With HSE06, we obtain for a neutral Si vacancy (site 2 of 5) in Si5C (space group P-3m1) (36-atom cell, Si-rich) (remark: doubtful: it includes the strain energy of another functional's geometry) an E_f of 2.70 eV. With r²SCAN, we obtain for the As_O defect (site 2 of 2) in LiC2HO2 (space group P-1, no. 2) (1 in every 16 substituted) an a of 3.454 Å, a unit-cell parameter b of 5.078 Å, a c-axis lattice parameter of 7.548 Å, a mean shortest interatomic distance from the doping site of 1.873 Å and a relative change in mean atomic volume of 7.607 %. Calculations on CaP (space group P-62m, no. 189) with mBEEF yield a calculated largest eigenvalue gap in the neighborhood of the Fermi level of 0.870 eV and a calculated E_LUMO − E_HOMO of 0.870 eV. With GGA-PBEsol, we obtain for the (11-20) surface of Cd4S3Te (space group R3m) (6.3 Å film) a conduction band minimum below the vacuum level of 4.05 eV.